First-principles data

r²SCAN+SOC predicts that cubic PdBiS (P213) has a density of states within about 0.4 eV of the Fermi level of 0.419 states/eV per atom.

r²SCAN+D3(BJ) predicts that a neutral V_La center (site 1 of 2) in rhombohedral SrLa2ZrO6 (R3) (70-atom cell, chemical potentials of the pure elements) (remark: doubtful: it includes the strain energy of another functional's geometry) has a defect formation energy of 12.55 eV.

r²SCAN+rVV10 predicts that a Ru_Fe center in L12 Fe3Ge (1 out of 24) has a density of states within about 0.4 eV of the Fermi level of 0.493 states/eV per atom, a spin polarisation near the Fermi level of -8.50 % and a largest spin moment on one atom of 2.773 μB.

r²SCAN+D3(BJ)-ATM predicts that a sheet of Hf2TiS5Se has an ionization potential of 6.29 eV.

r²SCAN+D3(BJ) predicts that a neutral N vacancy in ZrNbNO3 (P21) (24-atom cell) has a net spin moment of the cell of 1 μB and a largest spin moment on one atom of 0.408 μB.

r2SCAN gives a (0001)-oriented Ni3Sn-type La3Al surface (P63/mmc) (13.4 Å thin film) (remark: doubtful) a density of states within about 0.2 eV of the Fermi level of 1.041 states/eV per atom.

r²SCAN+SOC gives a (100)-oriented monoclinic Ta3NbV surface (C2/m) (6.6 Å thin film) a density of states within about 0.2 eV of the Fermi level of 1.427 states/eV per atom.

PBEsol gives monoclinic Mo4Mn5CrFe2 (C2/m) (remark: doubtful: the cell and its end members may not have kept one structure) an energy of mixing from Mo2Cr3Fe and Mo2Mn3Fe in the R-3m structure of -6.643 meV/atom.